Calculated properties

Compound  Symmetry  System  Functional  Remark  Result
Sc/V co-substituted Pca2₁ ZrO2 (Sc on 3.12% of cation sites, V on 3.12% of cation sites)  -  stress-free, one quasi-random Zr30ScVO64 cell, single domain, axis 1 the long one and 3 along the polarization as counted from fluorite  DFT (LDA)  not checked against measurements  piezoelectric constant e33 -1.85 C/m²; piezoelectric constant e31 -1.76 C/m²; piezoelectric constant e32 -1.99 C/m²; piezoelectric constant e15 -0.22 C/m²; piezoelectric constant e24 0.75 C/m²
metathesis reaction NbCl5 + SiH2I2 → NbCl4I + SiH2ClI in the gas phase  -  -  ωB97X-D3(BJ)  -  Nb-Cl distance (reacting bond in the first reactant) 2.30 Å; Nb-Cl Mayer bond order (reacting bond in the first reactant) 1.13; Hirshfeld charge on the Nb in the first reactant 0.74 e; Si-I distance (reacting bond in the second reactant) 2.41 Å; Si-I Mayer bond order (reacting bond in the second reactant) 1.18; Hirshfeld charge on the Si in the second reactant 0.24 e
hexagonal Rh5Y  P6/mmm  r2SCAN structure  PBEsol + Boltzmann transport with a constant mean free path  not checked against measurements  transverse orbital magnetoresistance Δρ/ρ (averaged over three axes, with field times mean free path at 100 T nm) 3.8 %; transverse orbital magnetoresistance Δρ/ρ (averaged over three axes, with field times mean free path at 1000 T nm) 65 %; longitudinal orbital magnetoresistance Δρ/ρ (averaged over three axes, with field times mean free path at 100 T nm) 1.8 %; longitudinal orbital magnetoresistance Δρ/ρ (averaged over three axes, with field times mean free path at 1000 T nm) 24 %
cubic Y2O3  Ia-3  Al on Y's site next to Zr on Y's site, charge -1, C1 symmetry  DFT (r2SCAN)  the structure may be metastable in r2SCAN  mean distance from Al to 3 O neighbours (for the defect's Al) 1.840 Å; net spin moment 0 μB
amorphous In-Ga-Zn oxide (In:Ga:Zn = 2:2:1)  -  O atom (bonded to 1 In, 1 Ga and 1 Zn at 1.83 to 2.13 Å) (the higher in coupling of 2 such), defect-free, quenched sample 1  DFT (r2SCAN)  such values missed their lab check; a learned potential made the glass  quadrupole coupling C_Q of ¹⁷O 5.37 MHz; field-gradient asymmetry η 0.17
P21/c monoclinic phase of Hf0.5Zr0.5O2 with Y dopants at 6.25% of cation sites and charge-neutralizing O vacancies at 1.56% of sites  -  clamped to the polar phase's (111) plane at +3% biaxial strain, in its own lowest orientation, one quasi-random Hf15Zr15Y2O63 cell  DFT (r2SCAN)  not checked against measurements  shortest edge of the pseudocubic cell 5.024 Å; middle edge of the pseudocubic cell 5.187 Å; longest edge of the pseudocubic cell 5.355 Å
beta-Si3N4  P63/m  B on Si's site next to P on Si's site, charge +1, spin 1/2, about C1 symmetry, nucleus: Si with 4 N at 1.71 to 1.82 Å, 1.82 Å from the atom with the most spin  PBEsol on HSE06 geometries  -  net spin on the atom (in its Voronoi cell) 0.002 electrons
rhombohedral indium gallium zinc oxide  R3m  substitutional Be impurity at the Ga site, in the growth that favours it most, with chemical potentials relative to the elements of -4.85 eV for Be and -3.76 eV for Ga  r²SCAN with HSE06 band edges + a polaron self-interaction correction  not checked against measurements  formation energy with Fermi level at valence band top (charge 0) 1.95 eV